Computed values

Q: What does r2SCAN meta-GGA give for Zr₃RhPt₂ZnAl₂ (space group No. 38)?
A: The reflectance at 450 nm is 48 %, the reflectance at 550 nm is 56 %, the reflectance at 633 nm is 56 % and the reflectance at 650 nm is 55 %.

Task: estimate the HSE06 hybrid DFT result for full-Heusler Fe₂NbAl.
Answer: calculated Eg (direct) 1.18 eV and calculated Eg (with SOC) 1.13 eV

Task: estimate the r2SCAN meta-GGA result for the Ca-Au-Ga compound Ca₄AuGa (space group No. 15).
Answer: DOS(EF) 0.76 per eV per atom

Q: What does r2SCAN meta-GGA give for BaNi8As4 (space group I4/m)?
A: The elastic constant C16 is 13.0 GPa.